DFT results

Task: estimate the HSE06 result for CoMnTe2 (P-4m2, tetragonal) (remark: doubtful).
Answer: calculated energy band gap 0.2 eV

Task: estimate the optB86b-vdW result for the (100) surface of Ag4Au3 (C2/m, monoclinic) (12.3 Å film).
Answer: calculated energy band gap 0.0 eV

Q: What does r2SCAN give for PbF3 (Fm-3m, cubic)?
A: The calculated energy band gap is 2.3 eV.

Q: What does SCAN+rVV10 give for AuGaY2 (Amm2, orthorhombic)?
A: The density of states within about 0.4 eV of the Fermi energy is 0.677 states/eV per atom.